| formula | space group | system | functional | remark | E_surf [J/m^2] |
|---|---|---|---|---|---|
| Mn3NiSb3 | Pnma | (101) surface | DFT-r2SCAN | - | 0.78 |
| B2 K1 O6 Ta1(100) slab | Pa-3, #205 | - | DFT-r2SCAN | - | 0.40 |
| Ca6 Sn13 Te20(102) slab | P4/mmm, #123 | - | r2SCAN+rVV10 | perhaps lowered by a distortion | 0.40 |
| Li1 Te2 Y1(10-14) slab | R-3m, #166 | - | DFT-r2SCAN | - | 0.34 |